First-principles data

Pt(111) clean surface, reaction NMe2* → MeN=CH2* + H* (ligand's decomposition on a metal; following HNMe2 → NMe2* + H), surface supercell of 1.07 nm² by r²SCAN+rVV10 (remark: its electronic state is in doubt) -> TS bond length of the C–H bond that is cleaved 1.42 Å, lower limit of the transition-state imaginary frequency 687 cm⁻¹